Simulation summary

1. CdHgSTe (#156): DFT (PBE) (remark: without LO-TO splitting) ω<sub>max</sub>(Γ) 242 cm-1